First-principles data

Calculations on a neutral missing Hf atom (8-fold site) in Hf₃TiO₈ in I-42m (24-atom cell, chemical potentials of the pure elements) with DFT-PBEsol (remark: doubtful) yield a formation energy of 16.9 eV. Calculations on a neutral Ge-on-Sn antisite in SnGeO₄ in Pnc2 (24-atom cell, chemical potentials of the pure elements) with PBE+D3 (remark: doubtful: it includes the strain energy of another functional's geometry) yield a formation energy of 0.2 eV. With DFT (LDA), we obtain for a neutral missing P atom (next to 1 Al and 3 Ga) in Al₂InGa₃N₃P₃ in P31m (36-atom cell, chemical potentials of the pure elements) a formation energy of 1.3 eV. Calculations on a neutral missing Nb atom in Ta₂Nb₂CuAgAl₁₀ in I4/mmm (32-atom cell, chemical potentials of the pure elements) with DFT-PBE yield a formation energy of 1.4 eV. With DFT-PBEsol, we obtain for a neutral missing Ti atom (site 1 of 2) in Ti₃W₃C₅ in Cm (33-atom cell, chemical potentials of the pure elements) a formation energy of 5.2 eV. Calculations on a neutral Sb-on-Ge antisite in a sheet of GeSb₂Te₄ (28-atom cell, chemical potentials of the pure elements) with DFT-PBE yield a formation energy of 0.3 eV. With WC, we obtain for the neutral Cu self-interstitial in SrCuSb in P6₃/mmc (24-atom cell, chemical potentials of the pure elements) (remark: doubtful: it includes the strain energy of another functional's geometry) a formation energy of 1.9 eV. With PBE+D3(BJ), we obtain for a neutral O interstitial in Te in C2 (under -2% of biaxial strain in the (11-20) plane, 24-atom cell, from the pure elements) a formation energy of -0.5 eV. With DFT (LDA), we obtain for a neutral As vacancy in Zr5Bi3As in P63/mcm (36-atom cell, from the pure elements) (remark: doubtful: it includes the strain energy of another functional's geometry) a formation energy of 2.0 eV. With DFT-PBEsol, we obtain for a neutral P interstitial in WP in P-6m2 (36-atom cell, P-rich) a formation energy of 5.3 eV. With r²SCAN+D4, we obtain for a neutral Bi-on-Sb antisite in BiSbTe₃ in P-1 (30-atom cell, chemical potentials of the pure elements) (remark: doubtful: it includes the strain energy of another functional's geometry) a formation energy of -0.3 eV. With DFT-PBE, we obtain for a neutral Al-on-As antisite in cubic AlAs (arsenic-rich, 54 atoms/cell) (remark: doubtful) a formation energy of 4.5 eV. With PET-OMat-S (machine-learned potential), we obtain for a neutral missing Ti atom (site 2 of 4) in Ti₈Si₇Ge in P2/m (32-atom cell, chemical potentials of the pure elements) a formation energy of 1.6 eV. With DFT-PBEsol, we obtain for neutral H at an interstitial site in Fe₂B in I4/mcm (boron-rich, 24 atoms/cell) a formation energy of 0.6 eV. Calculations on neutral Li at an interstitial site in Al₃PAs₂ in C222 (24-atom cell, chemical potentials of the pure elements) with revPBE+D3 (remark: doubtful: it includes the strain energy of another functional's geometry) yield a formation energy of 0.4 eV. With DFT-r2SCAN, we obtain for a neutral Mo vacancy (site 3 of 3) in WMo3S6Se2 in P3m1 (36-atom cell, from the pure elements) (remark: doubtful: it includes the strain energy of another functional's geometry) a formation energy of 5.9 eV. With DFT-r2SCAN, we obtain for a neutral missing O atom (site 4 of 8) in HfZrSi₂O₈ in Pm (24-atom cell, chemical potentials of the pure elements) (remark: doubtful: it includes the strain energy of another functional's geometry) a formation energy of 6.1 eV. Calculations on a neutral Sn vacancy (10-fold site) in Pt2Sn3 in P63/mmc (30-atom cell, Pt-rich) with DFT-PBEsol yield a formation energy of 0.7 eV. With DFT-r2SCAN, we obtain for a neutral Pt-on-Pd antisite in PtPdGe₂ in P2₁ (32-atom cell, chemical potentials of the pure elements) (remark: doubtful: it includes the strain energy of another functional's geometry) a formation energy of 0.0 eV. Calculations on a neutral Bi vacancy in La4BiSb in I4mm (30-atom cell, from the pure elements) with PBE+D3(BJ) yield a formation energy of 4.0 eV. With DFT-PBE, we obtain for a neutral missing P atom (site 1 of 3) in a sheet of SiP (silicon-rich, 36 atoms/cell) (remark: doubtful) a formation energy of 2.5 eV. Calculations on a neutral missing In atom (6-fold site) in Ni₂In₃ in P-3m1 (nickel-rich, 30 atoms/cell) with DFT-PBE (remark: doubtful: it includes the strain energy of another functional's geometry) yield a formation energy of 1.2 eV. With SevenNet-0 (machine-learned potential), we obtain for neutral Li at an interstitial site in Ga₂PSb in P-4m2 (32-atom cell, chemical potentials of the pure elements) a formation energy of -0.6 eV. With MACE-MPA-0 (machine-learned potential), we obtain for a neutral Sn-on-Se antisite (next to 3 Nb) in NbSnS2Se2 in P3m1 (24-atom cell, from the pure elements) (remark: doubtful: it includes the strain energy of another functional's geometry) a formation energy of 1.6 eV. With DFT-r2SCAN, we obtain for a neutral Zn-on-Cd antisite (site 1 of 2) in Mg₂Cd₂ZnTe₅ in Cm (30-atom cell, chemical potentials of the pure elements) a formation energy of 0.1 eV. Calculations on a neutral missing Zr atom in ZrPtSi in Pnma (24-atom cell, chemical potentials of the pure elements) with DFT-r2SCAN yield a formation energy of 3.9 eV. Calculations on a neutral As vacancy in InAlAsP in Pmm2 (32-atom cell, from the pure elements) with DFT-PBEsol yield a formation energy of 2.9 eV. With DFT-PBE, we obtain for a neutral missing Ga atom (site 2 of 2) in InGa₂AlO₆ in R3 (40-atom cell, chemical potentials of the pure elements) (remark: doubtful: it includes the strain energy of another functional's geometry) a formation energy of 8.9 eV. Calculations on neutral Li at an interstitial site in ZnO in P4₂/mnm (+3% biaxial (001) strain, 32-atom supercell, O-rich conditions) with MACE-MPA-0+D3(BJ) (machine-learned potential) yield a formation energy of -0.9 eV. Calculations on a neutral missing In atom (site 3 of 4) in In₂GaAs₃ in Cm (36-atom cell, chemical potentials of the pure elements) with vdW-DF (remark: doubtful: it includes the strain energy of another functional's geometry) yield a formation energy of 2.2 eV. Calculations on a neutral Pt vacancy in L10 NiPt in P4/mmm (32-atom cell, Pt-rich) with DFT-PBE yield a formation energy of 1.7 eV. With SevenNet-l3i5 (machine-learned potential), we obtain for a neutral Te-on-Se antisite in Mn3SeTe2 in P-3m1 (24-atom cell, from the pure elements) a formation energy of 0.6 eV.